Computed values

| Crystal | Case | Theory | Remark | Segregation energy from a substitutional site in bulk Rh (negative if bound) [eV] |
|---|---|---|---|---|
| F impurity at the Σ9 (221)[1-10] symmetric tilt grain boundary in face-centered cubic Rh | solute swapped for a Rh atom 1.2 Å from the plane of the boundary, one per 0.87 nm² of boundary area | DFT (r2SCAN) | this method missed its lab check | -0.76 |